crystal; case; method; remark; Mo-O distance in the transition state (breaking bond) [Å]; magnitude of the transition state's imaginary frequency (rigid slab) [cm-1]; net Bader charge on the adsorbate in the transition state [e]; zero-point correction to the forward barrier [eV]
reaction MoO2(acac)2* → MoO2(acac)* + acac* on Mo(321) precovered with 1.2 acac per nm²; 1.67 nm² cell, acac: acetylacetonate; rev-vdW-DF2; "the barrier may be far too high, as the path may not begin at the reactant's lowest pose; DFT didn't follow the whole path"; 2.14; 70; -2.47; 0.03
MoO2I* → MoOI* + O* on the Mo/Si-terminated (110) surface of tetragonal MoSi2; -; rev-vdW-DF2; -; 2.50; 66; -1.80; -0.01
MoO2Br2(ads) → MoOBr2(ads) + O(ads) on Si-terminated Mo3Si(110), N(CH3)2-precovered at 3.7 nm⁻²; in-plane cell area 1.35 nm²; rev-vdW-DF2; "the layer rearranges into a higher form than its reference, and a lower one may exist; the search may have missed a lower arrangement of the layer"; 2.64; 188; -2.82; -0.02